ωB97M-V/SMD//B3LYP-D4 gives the aqueous cleavage of the Sc-O bond of ScCl2(H2O)-OSc(OH)2(H2O) (a cluster model of Sc2O3) by HF (3 further explicit waters, etchant at 1 mol/L, a path on which the metal first binds the new group) (remark: this method missed its lab check; the change with temperature is unreliable; the metal has fewer neighbors than in many solids, so may react far more easily than its film; the metal may hold too few waters; ωB97M-V's barriers on metals are below measured ones; forms with a further bridge, which can be much lower, were left out) a ΔG‡ at 80 °C (maximum rise in G from the reactants or any prior minimum) of 58.1 kJ/mol and a log10(k_Eyring/s⁻¹) per bond at 80 °C with 1 mol/L etchant of 4.3.
r2SCAN+rVV10 gives the reaction Ti(NMe2)3* → Ti(NMe2)2* + NMe2* (further dissociation; following Ti(NMe2)4 → Ti(NMe2)3* + NMe2*; the grafted Ti is bonded to three Co of the surface) on bare Co(0001) (0.84 nm² cell) a TS bond length of the Ti–N bond that is cleaved of 3.41 Å and a lower bound on ν‡ (imaginary mode, absolute value) of 92 cm-1.
r2SCAN+rVV10//rev-vdW-DF2 gives an adlayer of atomic O on Al-terminated Ni2Al3(10-11) (1.21 nm² cell) (remark: not checked against measurements; the surface itself rearranges; may be far too high, as forms that rebuild the surface were set aside) an average formation energy per adsorbate with respect to O2 gas, 13.2 adsorbates/nm² of -4.58 eV and an average formation energy per adsorbate with respect to O2 gas, 15.7 adsorbates/nm² of -4.43 eV.
r2SCAN predicts that a Ga atom (bonded to 3 O and 1 H; to 4 O without the defect; 1.43 Å from the defect) at an O vacancy with one H 2.1 Å away (charge -1; as H on metal; the missing O was bonded to 2 Ga and 1 Zn; the metals nearest to the vacant site are Ga at 1.4 Å, Ga at 1.4 Å, Zn at 1.9 Å, Ga at 3.8 Å and In at 3.8 Å) in low-density amorphous InGaZnO4 (5.24 g/cm³) (remark: not checked against measurements; a learned potential made the glass; metals trap two of the electrons, and in HSE06 such forms are almost never as stable as charge +1; without the cell's charged background, about 0.2 eV higher per unit of positive charge; with the core hole its sign may differ) has a Ga 1s BE shift (initial state only) vs. mean Ga BE of the defect-free film of 0.02 eV and an initial-state Ga 1s core-level binding energy shift relative to the same atom in the defect-free structure of 0.16 eV.
r2SCAN gives an O atom (bonded to 4 Zn; 3.75 Å from the defect) at an O vacancy holding one H (charge +1; as H on metal; the missing O was bonded to 1 In and 3 Zn; nearest metals Zn at 1.7 Å, In at 1.9 Å, Zn at 2.2 Å, Zn at 2.7 Å and In at 3.3 Å) in amorphous In-Zn oxide (In:Zn = 1:2) (remark: not checked against measurements; a learned potential made the glass; without the cell's charged background, about 0.2 eV higher per unit of positive charge; with the core hole its sign may differ) an O 1s BE shift (initial state only) vs. mean O BE of the defect-free film of -0.23 eV and an initial-state O 1s core-level binding energy shift relative to the same atom in the defect-free structure of 0.03 eV.
CCSD(T)//PBE0-D3(BJ) predicts that the gas-phase reaction GaCl2(OAc) → GaCl2 + OAc (remark: not checked against measurements; the program warned about an electronic state) has a bond dissociation enthalpy at 298 K of 458.5 kJ/mol.
PBEsol ΔSCF on r2SCAN+rVV10 geometries gives an O atom (in a molecule with no bond to the surface; bonded to C; accepting an H bond from O) of intact adsorbed butanal on TMS-functionalized α-cristobalite SiO2(101) with 2.4 O-TMS and 2.4 OH per nm² (areal coverage of 0.61 per square nanometer) (remark: not checked against measurements; one of several forms of this termination; at best metastable, as a reacted form is lower; less sure, as electrons probably drifted into a level that the hole pulls down) a core-level O 1s binding-energy shift (relative to O bonded to C in gaseous butanal) of -0.77 eV.
PBEsol on rescaled r2SCAN geometries predicts that a free-standing 1.11 nm thick (10-11) film of hexagonal Ti in P63/mmc, No. 194 (10-atomic-layer slab, Ti-terminated on both sides with an unrelaxed first interlayer spacing of 0.37 Å) (remark: functionals differ widely on its moments) has a DOS at EF of 1.44 states/(eV atom).
B3LYP-D4/C-PCM gives the intermediate in the aqueous oxidation of the Si-H bond of Si(SiH3)F2-H (a cluster model of silicon) by H2SO5 (3 further explicit waters, etchant at 1 mol/L, its parts already together, multistep oxidation; at this point: adduct) a Si–H distance to the leaving group of 1.485 Å, a length of the new Si-O bond of 1.915 Å and an angle of the new bond relative to the bond to the leaving group of 79 °.
r2SCAN on r2SCAN+rVV10 geometries predicts that an N atom (in H3N2; bonded to H and N, and to Zn of the surface) of the adsorbed product of the step N2H4 → NHNH2* + H* (N2H4 dissociates at a bond to H) on bare wurtzite ZnO(10-10) (coverage 0.75 per nm²) (remark: the product may have lower forms) has a N Bader charge (ground state) of -0.87 e, a final-state Bader charge of N, including the core-hole charge of -0.81 e and a change in adsorbate Bader electron population from the ground state to the core-hole state (overestimates electron transfer) of 0.33.
r2SCAN gives the hydrogen interstitial neighboring nitrogen replacing oxygen (H_i–N_O) in alpha-quartz GeO2 in P3121, No. 152 (charge 0, atom: N with 1 H at 1.02 Å and 2 Ge at 1.81 Å, part of the defect) a net Bader charge on N in the ground state of -1.50 e.
LDA predicts that an NbOI2-type monolayer of NbOClBr (Cl above, Br below) (relaxed from a polar start) (remark: the same calculation in r2SCAN+rVV10 missed its lab check) has a polar displacement of the metals along the metal-oxygen chain axis of 0.041 Å.